{"compound": "gaseous Sc(acac)3", "system": "acac: acetylacetonate", "method": "ωB97X-D3(BJ)", "magnitude of the dipole moment [D]": 0.10}
{"compound": "neutral Sc–N bond hydrolysis in Sc(OH)F(H2O)–NHSc(OH)2(H2O) (ScN cluster model) in water", "system": "3 further explicit waters, in pure water, hydrolysis", "method": "r²SCAN-D4/SMD//B3LYP-D4", "remark": "this method missed its lab check; the change with temperature is unreliable; the metal has fewer neighbors than in many solids, so may react far more easily than its film; the metal may hold too few waters; ωB97M-V's barriers on metals are below measured ones; forms with a further bridge, which can be much lower, were left out", "lg(k/s⁻¹) per bond from Eyring theory in pure H2O at 80 °C": 6.2, "lg(k/s⁻¹) per bond from Eyring theory in pure H2O at 160 °C": 6.7}